DFT results

crystal & space group & system & theory & remark & ground-state charge of the core-segregated defect with E$_F$ at the middle of the band gap [e] & lowest-formation-energy charge state in the bulk crystal, E$_F$ at midgap [e] & Fermi level above the bulk VBM at which the defect at the core changes between charge states +1 and 0 [eV] & Fermi level above the bulk VBM at which the defect at the core changes between charge states 0 and -1 [eV] & (+1/0) transition level above the bulk valence band maximum for the defect in bulk material [eV] & (0/-1) transition level above the bulk valence band maximum for the defect in bulk material [eV] \\
\hline
SiC & F-43m & N on Si's site at the Si core of the 30° Shockley partial, Burgers vector 1/6⟨112⟩, line along ⟨110⟩, glide plane (111), core structure: glide set, with its core atoms paired along the line, one defect per 12.3 Å of line & HSE06 on r2SCAN geometries & not checked against measurements & 1 & 1 & 1.47 & 1.95 & 1.86 & 2.19 \\